DFT results

B1 S4 Sc5 (I4/m) / r2SCAN / reflectance (450 nm) 29 % / reflectance (550 nm) 33 % / reflectance (633 nm) 35 % / reflectance (650 nm) 35 %
Au1 C2 Ga1 Sc4 (P-6m2) / r2SCAN / reflectance (450 nm) 52 % / reflectance (550 nm) 54 % / reflectance (633 nm) 49 % / reflectance (650 nm) 47 %
Hf1 Rh1 Ru1 Ti1 (P4mm) / r2SCAN / reflectance (450 nm) 49 % / reflectance (550 nm) 47 % / reflectance (633 nm) 46 % / reflectance (650 nm) 46 %
Ge1 Ir1 Lu1 (Pnma) / r2SCAN / reflectance (450 nm) 43 % / reflectance (550 nm) 42 % / reflectance (633 nm) 43 % / reflectance (650 nm) 44 %
Ba2 Ga4 Rh5 (Fmmm) / r2SCAN / reflectance (450 nm) 44 % / reflectance (550 nm) 49 % / reflectance (633 nm) 53 % / reflectance (650 nm) 54 %
Ge1 In1 Pd5 (P4/mmm) / r2SCAN / reflectance (450 nm) 60 % / reflectance (550 nm) 63 % / reflectance (633 nm) 66 % / reflectance (650 nm) 66 %
Mg4Pt7Ge6 (Im-3m) / r2SCAN / reflectance (450 nm) 56 % / reflectance (550 nm) 55 % / reflectance (633 nm) 56 % / reflectance (650 nm) 56 %
Ag1 Ir1 Zr4 (P4/mmm) / r2SCAN / reflectance (450 nm) 58 % / reflectance (550 nm) 58 % / reflectance (633 nm) 59 % / reflectance (650 nm) 59 %
Ir2 Ta1 Ti1 Y1 (I-4m2) / r2SCAN / reflectance (450 nm) 40 % / reflectance (550 nm) 43 % / reflectance (633 nm) 48 % / reflectance (650 nm) 49 %
Ag5Zn2Ga4 (C2/m) / r2SCAN / reflectance (450 nm) 76 % / reflectance (550 nm) 74 % / reflectance (633 nm) 73 % / reflectance (650 nm) 72 %
Ru3PdAl4 (Pmmm) / r2SCAN / reflectance (450 nm) 45 % / reflectance (550 nm) 43 % / reflectance (633 nm) 42 % / reflectance (650 nm) 41 %
Ge1 Mg1 P1 (P-3m1) / r2SCAN / reflectance (450 nm) 32 % / reflectance (550 nm) 29 % / reflectance (633 nm) 24 % / reflectance (650 nm) 24 %
Hf1 Rh1 Sc1 (P4/nmm) / r2SCAN / reflectance (450 nm) 46 % / reflectance (550 nm) 53 % / reflectance (633 nm) 52 % / reflectance (650 nm) 52 %
Ba2MgIn3Ge4 (P-4m2) / r2SCAN / reflectance (450 nm) 56 % / reflectance (550 nm) 52 % / reflectance (633 nm) 49 % / reflectance (650 nm) 49 %
In5 Pt1 (I4/mcm) / r2SCAN / reflectance (450 nm) 73 % / reflectance (550 nm) 75 % / reflectance (633 nm) 75 % / reflectance (650 nm) 75 %
Au2 Sr1 (Imma) / r2SCAN / reflectance (450 nm) 48 % / reflectance (550 nm) 49 % / reflectance (633 nm) 41 % / reflectance (650 nm) 40 %